First-principles data

## potassium zinc chromium telluride (KZnCrTe<sub>3</sub>) [P2<sub>1</sub>/m]
r2SCAN+rVV10 results
m<sub>e</sub>* (DOS): 0.34 mₑ
effective conduction band density of states (300 K): 5e+18 per cm³
ΔE to next CB (same spin): 0.33 eV
energy separation to the opposite-spin conduction band minimum: 1.05 eV
m<sub>h</sub>: 0.70 mₑ
valence band DOS mass: 0.86 mₑ

## VCdO<sub>3</sub>Cl [Pnma]
HSE06 results
calculated minimum direct band gap: 4.20 eV
bandgap calculated with spin–orbit coupling (SOC): 4.04 eV